DFT (r2SCAN) run on Ti6Ga2C in No. 123 finished: enthalpy of formation = -0.54 eV/atom
DFT (r2SCAN) run on Na2Ag2PuSe4 in C2/m finished: enthalpy of formation = -1.07 eV/atom
r2SCAN+rVV10 run on Rb2Ag2ZrTeS3 in No. 1 finished: enthalpy of formation = -1.11 eV/atom
r2SCAN+rVV10 run on Rb3La3PaS8 in No. 166 finished: enthalpy of formation = -2.12 eV/atom
DFT (r2SCAN) run on Ba5La in No. 10 finished: enthalpy of formation = 0.09 eV/atom
DFT (r2SCAN) run on La3Sc2S7 in No. 12 finished: enthalpy of formation = -2.37 eV/atom
DFT (r2SCAN) run on Cs2PtH4 in P42/mnm finished: enthalpy of formation = -0.49 eV/atom
DFT (r2SCAN) run on Ba5Rh2Zn5 in C2/m finished: enthalpy of formation = -0.26 eV/atom
DFT (r2SCAN) run on Hf3ZrNi2 in No. 42 finished: enthalpy of formation = -0.32 eV/atom
DFT (r2SCAN) run on La2Zn4Ge3Si in P-4m2 finished: enthalpy of formation = -0.49 eV/atom
DFT (r2SCAN) run on Sr2Pt4InSb3 in P-4m2 finished: enthalpy of formation = -0.87 eV/atom
r2SCAN+rVV10 run on Cs2KPa3S8 in No. 8 finished: enthalpy of formation = -1.74 eV/atom